First-principles data

crystal & space group & case & theory & remark & substitution energy [eV] \\
\hline
AgZn2AlTe4 & I-42m & In substituting for Al, 1 in 4 & DFT-r2SCAN & - & 0.34 \\
Cs3KS2 & P-4m2 & Se substituting for S, 1 in 8 & AM05 & doubtful: it includes the strain energy of another functional's geometry & -0.20 \\
ScVO$_{4}$ (scandium vanadate) & C2/c & In-for-vanadium substitution (In$_\text{V}$), 1 of 4 replaced & DFT (LDA) & doubtful: it includes the strain energy of another functional's geometry & 7.63 \\
Ir$_{2}$Mg$_{4}$GeSi & P$\bar{6}$m2 & Al-for-Ge substitution (Al$_\text{Ge}$), 1 of 4 replaced & DFT-r2SCAN & - & -0.15 \\
sodium cadmium antimonide NaCdSb & P4/nmm & Al-for-Cd substitution (Al$_\text{Cd}$), 1 of 8 replaced & optB86b-vdW & doubtful: it includes the strain energy of another functional's geometry & 0.32 \\
Al$_{4}$N$_{2}$PAs & P3m1 & Se-for-As substitution (Se$_\text{As}$), 1 of 4 replaced & rev-vdW-DF2 & doubtful: it includes the strain energy of another functional's geometry & -0.30 \\
intermetallic Zr$_{6}$PdSn$_{2}$ & P31m & In-for-Sn substitution (In$_\text{Sn}$), 1 of 6 replaced & DFT-HSE06 & - & 0.81 \\
SC16 gallium arsenide & - & Mg-for-Ga substitution (Mg$_\text{Ga}$), 1 of 16 replaced & DFT-r2SCAN & - & -0.11 \\